According to GW (G0W0 from PBEsol), orthorhombic ordered KNa₀.₅Li₀.₅ZnSe₂ (space group C222, no. 21) has a computed direct gap E_g,dir of 2.722 eV.

According to HSE06, trigonal RbScCdF₆ (space group P312, no. 149) has a computed direct gap E_g,dir of 7.313 eV.

At the HSE06 level, YTi2TaO8 (space group I-4m2) shows a computed direct gap E_g,dir of 4.316 eV.

At the OFR2 level, orthorhombic Sr₂TaNO₃ (space group Cmcm, no. 63) shows a computed direct gap E_g,dir of 1.037 eV.